First-principles data

Compound  Symmetry  Case  Method  Tensile surface stress averaged over directions [N/m]
Cu3Au-type Ni₃Sn  -  (111) slab, Ni₃Sn termination above Ni₃Sn  r2SCAN meta-GGA  3.1
CuTe₂I  P2₁/c  (102̄) slab, CuI termination above Te  r2SCAN+rVV10  0.3
Ti₂S₃ (titanium(III) sulfide)  C2/m  (010) slab, TiS₂ termination above Ti₂S₂  r2SCAN meta-GGA  0.0
half-Heusler MgNiSb  F4̄3m  (110) slab, MgNiSb termination above MgNiSb  r2SCAN meta-GGA  0.8
SrPt3Al2  P6/mmm  (11-21) surface, ending in half a plane of Pt over SrPt2Al2  r2SCAN meta-GGA  1.5
Ca2Ge  Pnma  (100) surface, ending in Ca over Ca and 2 Ge  r2SCAN meta-GGA  1.1
ZrAuZn₄  P6/mmm  (0001) slab, a half layer of Au termination above 2 Zn  r2SCAN meta-GGA  -0.7
A15 niobium-germanium  Pm3̄n  (211) slab, Nb termination above NbGe  r2SCAN meta-GGA  1.6
CuAl  Pmma  (001) slab, Al termination above Cu  r2SCAN meta-GGA  2.4
Ca4RhAg  C2/c  (110) surface, ending in Ag over Ca  r2SCAN meta-GGA  0.3
Ba₆Ga₂O  P2₁/c  (001) slab, a half layer of O termination above 2 Ba  r2SCAN meta-GGA  -0.2
C15 TaCo2  Fd-3m  (110) surface, ending in half a plane of Co over TaCo  r2SCAN meta-GGA  2.0
Cs₃Cr₂Cl₉  P6₃/mmc  (101̄0) slab, a half layer of Cs termination above Cl  r2SCAN+U+rVV10  0.1
AgNb₃O₈  Ibam  (011) slab, O termination above O and 2 O  r2SCAN meta-GGA  4.7
Gd₅Ru₂  C2/c  (100) slab, Gd termination above Ru  r2SCAN meta-GGA  1.2
LaPS  Pnma  (100) slab, P termination above LaS  r2SCAN meta-GGA  0.6